- (010)-oriented CdPb3SeTe3 surface (space group Cm, no. 8), t_film = 6.6 Å: HSE06 ionization potential 5.02 eV
- (11-20)-oriented CrN2W surface (space group R3m, no. 160), t_film = 8.5 Å: r2SCAN+rVV10 (remark: not the ground state; doubtful: it includes the strain energy of another functional's geometry) E_surf 2.44 J m-2